Computed values

Task: estimate the vdW-DF3-opt2 result for AgRh5Se8 (space group F-43m, No. 216).
Answer: DOS near E_F (about ±0.4 eV) 0.562 states/eV per atom

Task: estimate the HSE06 result for a Mn dopant on a Nb site (site 2 of 2) in α-diniobium carbide (space group Pnma, No. 62) (1 out of 16).
Answer: DOS near E_F (about ±0.4 eV) 0.283 states/eV per atom, degree of spin polarisation around E_F 8.04 %, net spin magnetic moment per cell 2.184 Bohr magnetons and largest local magnetic moment (spin contribution) 3.211 Bohr magnetons

Task: estimate the OFR2 result for a neutral Sr vacancy in Sr2Pt4Zn3In (space group P-4m2) (30-atom cell).
Answer: DOS near E_F (about ±0.4 eV) 0.325 states/eV per atom

Q: What does r2SCAN give for a C dopant on a N site (site 2 of 6) in Zr4TiNbN6 (space group P3m1, No. 156) (1 out of 24) (remark: doubtful: the cells may differ in a second way, such as a distortion that only some of them made, so their differences needn't come from the stated change)?
A: The DOS near E_F (about ±0.4 eV) is 0.352 states/eV per atom.